Computed values

- orthorhombic P3N3Br3F3 (space group Cmc2_1): r²SCAN+D4 net magnetic moment μ 0.00 μB/atom
- tetragonal FeSbO4 (space group I4_1/a): r²SCAN+U maximum local magnetic moment 4.03 μ_B, saturation magnetization 0.00 T, energy of the lowest non-ferromagnetic order relative to the ferromagnetic state -76 meV per magnetic atom
- Cu3Au-type Mn3Ge: DFT-PBE net magnetic moment μ 0.37 μB/atom [measured: Mn3Ge (D0_22, I4/mmm): saturation moment per atom 0.23 μB (298 K, composition Mn3.4Ge)]
- cubic Pb2Rb2O3 (space group I2_13): r²SCAN+rVV10 volumetric mass density 6.48 g/cc, energy above the convex hull of competing phases -57 meV/atom, cohesive energy E_c 3.77 eV atom⁻¹